interstitial N2 molecule in a-InGaZnO of composition In:Ga:Zn = 4:2:3, at a void-edge site hosting molecular N2 at q = 0, neither N coordinated to a metal, E_F = E_C, N2 gas reference
functional: HSE06
remark: a learned potential made the glass; not checked against measurements; without dispersion; one site in one model
charged-state formation energy (q = 0): 2.37 eV